Computed values

Crystal; Symmetry; System; Theory; Surface energy [J/m²]
Ho2AlSi2; Immm; (011) surface, terminated by a half layer of Al over HoSi; r2SCAN; 1.31
EuPdTl2; Cmcm; (001) surface, terminated by Tl over EuPd; r2SCAN; 0.75
CaLa2TiO6; P21/c; (010) surface, ending in O over O and LaO; r2SCAN; 0.99
Li3In2; R-3m; (10-11) surface, ending in Li over In, Li and In; r2SCAN; 0.76
D023 MnPd3; I4/mmm; (101) surface, ending in half a plane of Pd over Mn, Pd and Pd; r2SCAN; 1.81
K2TiF5; Pnma; (101) surface, terminated by 2 K over KF2; r²SCAN+U; 0.31
La2RhAl3; P63/mmc; (10-10) surface, terminated by 2 La over Al; r2SCAN; 1.03
black zinc diphosphide; -; (001) surface, terminated by ZnP over ZnP and P; r2SCAN; 0.80
Ba2GeTe2S2; P21/m; (10-4) surface, terminated by Ba0.5Te0.5 (out of Ba2GeTe2S2) over a half layer of Ba2GeTe2S2, Ba1.5GeTe1.5S2 (out of Ba2GeTe2S2) and Ba2GeTe2S2; r²SCAN+rVV10; 0.50
Y3Mg3IrPd2; P-62m; (10-10) surface, terminated by Y over Pd; r2SCAN; 1.17
La2InBi5; Cmmm; (110) surface, terminated by a half layer of InBi over Bi; r²SCAN+rVV10; 0.68
ScTiFe4; F-43m; (110) surface, ending in half a plane of Fe over ScTiFe2; r2SCAN; 2.42
Rb2AgNbS4; Fddd; (001) surface, ending in Rb over 2 S; r²SCAN+rVV10; 0.20
YMoN3; C2/c; (001) surface, terminated by N over 2 N; r2SCAN; 1.55
Ca3Pd2Ag; P4/mmm; (001) surface, ending in half a plane of Ag over Ca; r2SCAN; 0.87
Y6TeO12; R-3; (0001) surface, ending in 3 O over 3 O and 3 Y; r2SCAN; 0.96